| formula | symmetry | theory | superconducting temperature at other mu star (0.10) [K] | superconducting temperature at other mu star (0.16) [K] |
|---|---|---|---|---|
| SrPdIn | Pnma | r²SCAN | 0.00 | 0.00 |
| cubic LuGa3 | Pm-3m | r²SCAN | 3.6 | 1.6 |
| trigonal HfAl4C4 | P-3m1 | r²SCAN | 0.00 | 0.00 |
| tetragonal LaRhAs | I41md | r²SCAN | 2.8 | 1.2 |
| rock-salt ScSb | Fm-3m | PBEsol+SOC | 0.00 | 0.00 |
| tetragonal Sc2Ni2Sn | P4/mbm | r²SCAN | 1.2 | 0.25 |
| tetragonal Sc2MgIr4Ga | P4/mmm | r²SCAN | 0.00 | 0.00 |
| Sc4RhIr2 | R-3m | PBEsol+SOC | 0.00 | 0.00 |
| hexagonal Sc3RuPt2Ga3 | P-62m | PBEsol+SOC | 1.9 | 0.59 |
| Ta3W | P4/mmm | PBEsol+SOC | 4.3 | 2.0 |
| CrB-type YSi | Cmcm | r²SCAN | 0.00 | 0.00 |
| hexagonal Re3N | P-6m2 | PBEsol+SOC | 2.2 | 0.55 |
| In3Te4 | R-3m | PBEsol+SOC | 0.39 | 0.00 |
| tetragonal YSi3 | I4/mmm | r²SCAN | 5.2 | 2.3 |
| rock salt hafnium nitride | Fm-3m | r²SCAN | 16 | 10 |
| full-Heusler Ni2HfSn | - | r²SCAN | 1.6 | 0.53 |
| rhombohedral Mg2Ni3Al | R-3m | r²SCAN | 0.00 | 0.00 |
| LaSbTe | P4/nmm | PBEsol+SOC | 0.35 | 0.00 |
| fcc cerium | - | PBEsol+SOC | 0.00 | 0.00 |
| Hf3N | P6322 | PBEsol+SOC | 0.00 | 0.00 |
| tetragonal Ir3Si | I4/mcm | r²SCAN | 2.2 | 0.68 |
| tetragonal SrAu2Al2 | P4/nmm | PBEsol+SOC | 1.1 | 0.34 |
| KCu4Se3 | P4/mmm | r²SCAN | 0.00 | 0.00 |
| tetragonal YCuSb2 | P4/nmm | PBEsol+SOC | 0.12 | 0.00 |